DFT results

ScBN2 (P-6m2) was studied in rev-vdW-DF2, where its average DOS within approximately ±0.2 eV of the Fermi level equals 0.454 states/eV per atom and its Fermi velocity averaged over the Fermi surface equals 1.790 10⁵ m/s.
Within rev-vdW-DF2, vanadium tungsten molybdenum telluride (V2WMoTe8) (Pmm2, orthorhombic) (biaxially strained by +1.5% in the (010) plane) is found to have a volume of 25.4 Å³ per atom.